Al2NP [P3m1] by DFT (LDA) (remark: doubtful) → Hill-averaged shear modulus G_H 61.74 GPa, Young's modulus E in the Hill approximation 157.9 GPa, elastic stiffness constant C11 195.8 GPa, elastic stiffness constant C12 79.24 GPa, elastic stiffness constant C13 65.90 GPa, elastic stiffness constant C33 261.1 GPa
AlN5Sc2Y2 [R3m] by PET-OMat-S (machine-learned potential) → Hill-averaged shear modulus G_H 110.0 GPa, Young's modulus E in the Hill approximation 274.0 GPa, elastic stiffness constant C11 332.9 GPa, elastic stiffness constant C12 120.5 GPa, elastic stiffness constant C13 81.93 GPa, elastic stiffness constant C33 380.2 GPa
C3Hf2N3NbZr3 [P31m] by SevenNet-l3i5 (machine-learned potential) → Hill-averaged shear modulus G_H 128.8 GPa, Young's modulus E in the Hill approximation 330.8 GPa, highest Γ-point phonon frequency of the simulation cell 771.2 cm^-1, ΔE_mix vs. P3m1 HfZrCN and P3m1 NbZrCN -10.70 meV atom⁻¹
S3Sb4SeTe2 [Pm] by MACE-MPA-0+D3(BJ) (machine-learned potential) → Hill-averaged shear modulus G_H 7.35 GPa, Young's modulus E in the Hill approximation 20.14 GPa, highest Γ-point phonon frequency of the simulation cell 306.9 cm^-1, ΔE_mix vs. P21/m Sb4S3Se3 and P21/m Sb4S3Te3 0.788 meV atom⁻¹, ν_VRH 0.369
Ba4O12PbSnZr2 [I4/mmm] by SevenNet-0 (machine-learned potential) → Hill-averaged shear modulus G_H 77.30 GPa, Young's modulus E in the Hill approximation 194.1 GPa, highest Γ-point phonon frequency of the simulation cell 740.9 cm^-1, ΔE_mix vs. P4/mmm Ba2ZrPbO6 and P4/mmm Ba2ZrSnO6 2.413 meV atom⁻¹
Hg2S3SeZn2 [P3m1] by Stillinger-Weber (force field) → Hill-averaged shear modulus G_H 29.19 GPa, Young's modulus E in the Hill approximation 77.57 GPa, elastic stiffness constant C11 114.2 GPa, elastic stiffness constant C12 56.98 GPa, elastic stiffness constant C13 52.83 GPa, elastic stiffness constant C33 126.2 GPa
AgMg2 [P6_3/mmc] by PET-OMAD-S (machine-learned potential) → Hill-averaged shear modulus G_H 9.29 GPa, Young's modulus E in the Hill approximation 25.98 GPa, elastic stiffness constant C11 74.00 GPa, elastic stiffness constant C12 28.10 GPa, elastic stiffness constant C13 26.60 GPa, elastic stiffness constant C33 70.24 GPa
CdCl8Li4Na2 [I4/mmm] by SevenNet-0+D3(BJ) (machine-learned potential) → Hill-averaged shear modulus G_H 16.53 GPa, Young's modulus E in the Hill approximation 41.80 GPa, highest Γ-point phonon frequency of the simulation cell 296.5 cm^-1, ν_VRH 0.264, polycrystalline longitudinal sound velocity 4.404 km/s, v_t (polycrystal) 2.494 km/s
ordered Zn0.5Cd0.5Te [P-4m2] by RPBE → Hill-averaged shear modulus G_H 16.00 GPa, Young's modulus E in the Hill approximation 41.47 GPa, ν_VRH 0.296, polycrystalline longitudinal sound velocity 3.241 km/s, v_t (polycrystal) 1.744 km/s, elastic Debye temperature θ_D 178.6 K
Cl2Cu2P2W [Fmm2] by SevenNet-0+D3(BJ) (machine-learned potential) → Hill-averaged shear modulus G_H 13.83 GPa, Young's modulus E in the Hill approximation 34.74 GPa, ν_VRH 0.256
diamond-cubic germanium by DFT-r2SCAN → Hill-averaged shear modulus G_H 55.31 GPa, Young's modulus E in the Hill approximation 132.2 GPa, elastic stiffness constant C11 127.0 GPa, elastic stiffness constant C12 45.04 GPa, elastic stiffness constant C44 67.61 GPa, ν_VRH 0.195 [measured: shear modulus = 55 GPa (polycrystal, 298 K), Young's modulus = 133 GPa (single crystal, 298 K, whisker, along its axis), C11 = 129 GPa (cubic, single crystal, 298 K), C12 = 48.26 GPa, C44 = 66.66 GPa (single crystal, 298 K), Poisson's ratio = 0.27 (diamond, 300 K)]
Al4GaInN6 [Cm] by DFT-PBEsol → Hill-averaged shear modulus G_H 100.2 GPa, Young's modulus E in the Hill approximation 254.7 GPa, highest Γ-point phonon frequency of the simulation cell 794.7 cm^-1, ΔE_mix vs. Cmc21 GaAl2N3 and Cmc21 InAl2N3 11.63 meV atom⁻¹, ν_VRH 0.271, hardness (Vickers, empirical estimate) 15.12 GPa